DFT results

monoclinic ordered MnSi<sub>0.5</sub>Ge<sub>0.5</sub> (P2<sub>1</sub>, No. 4) (+0.8% equibiaxial strain in (001)) was studied in r2SCAN meta-GGA (remark: doubtful), where its cell volume per atom equals 12.8 Å^3/atom.